Calculated properties

## triclinic C$_{24}$H$_{16}$Cu$_{2}$FeI$_{4}$N$_{8}$ [P-1]
r2SCAN+rVV10 results
elastic stiffness C11: 36.2 GPa
elastic stiffness C12: 15.3 GPa
elastic stiffness C13: 14.4 GPa
elastic stiffness C22: 36.6 GPa
elastic stiffness C23: 14.3 GPa
elastic stiffness C33: 40.8 GPa

## monoclinic IrNi$_{4}$Pt$_{3}$ [C2/m]
r²SCAN results
elastic stiffness C11: 371 GPa
elastic stiffness C12: 193 GPa
elastic stiffness C13: 143 GPa
elastic stiffness C22: 365 GPa
elastic stiffness C23: 192 GPa
elastic stiffness C33: 397 GPa